Q: What does r2SCAN give for Tm2UO6 (Immm)?
A: The bulk modulus B$_0$ is 210 GPa.

Q: What does r2SCAN give for MgVN$_2$ (R-3m)?
A: The bulk modulus B$_0$ is 230 GPa.